DFT results

[r2SCAN] Ba2PtPd3Ga4 [C222], Li substituting for Ga (site 2 of 3), 1 in 12: density of states within about 0.4 eV of the Fermi energy = 0.491 states/eV per atom
[HSE06] Ta3Mo [P-1], neutral Ta-on-Mo antisite, 32-atom cell: density of states within about 0.4 eV of the Fermi energy = 0.872 states/eV per atom
[v2-sregTM] Y₃LaTe₄ [No. 65]: density of states within about 0.4 eV of the Fermi energy = 0.622 states/eV per atom
[HSE06] CuInSn [R-3m]: density of states within about 0.4 eV of the Fermi energy = 0.325 states/eV per atom
[PBEsol] Ga₅Zn₃ [No. 166], Ag_Zn, 1/12 substitution (remark: doubtful): density of states within about 0.4 eV of the Fermi energy = 0.361 states/eV per atom
[optB88-vdW] Sn₂Ir₂Ca [No. 67], Zr_Ca, 1/6 substitution: density of states within about 0.4 eV of the Fermi energy = 0.443 states/eV per atom
[PBEsol] Fe₁₀ZrSi₂ [No. 12], Ga_Si, 1/4 substitution: density of states within about 0.4 eV of the Fermi energy = 0.949 states/eV per atom, spin polarization near the Fermi level = -12.95 %, total spin moment per cell = 36.64 μ_B, maximum site-projected spin moment = 2.222 μ_B
[HSE06] Zn₂Au₂LaBa [No. 164]: density of states within about 0.4 eV of the Fermi energy = 0.636 states/eV per atom
[PBEsol] RuO2 [Pa-3]: density of states within about 0.4 eV of the Fermi energy = 0.536 states/eV per atom
[r2SCAN+D3(BJ)+SOC] ordered ScAs₀.₅Sb₀.₅ [No. 194], Te_Sb, 1/8 substitution (remark: doubtful): density of states within about 0.4 eV of the Fermi energy = 0.289 states/eV per atom
[rVV10] TiZrSSe₃ [No. 1]: density of states within about 0.4 eV of the Fermi energy = 0.248 states/eV per atom
[rev-vdW-DF2] ZrHf₂C₂N [No. 164], Zr_Hf⁰, supercell size: 24 atoms: density of states within about 0.4 eV of the Fermi energy = 0.163 states/eV per atom
[r2SCAN] Hf [Im-3m]: density of states within about 0.4 eV of the Fermi energy = 1.857 states/eV per atom, C11 = 62.83 GPa, C12 = 123.2 GPa, C44 = 56.87 GPa
[r2SCAN] ZrTiGe [I4/mmm], W substituting for Ti, 1 in 10: density of states within about 0.4 eV of the Fermi energy = 0.819 states/eV per atom
[vdW-DF3-opt2] InAu₃Sc₂ [No. 164], Sc_In⁰, supercell size: 36 atoms: density of states within about 0.4 eV of the Fermi energy = 0.562 states/eV per atom
[OFR2] In₄YLa₃ [No. 123]: density of states within about 0.4 eV of the Fermi energy = 0.690 states/eV per atom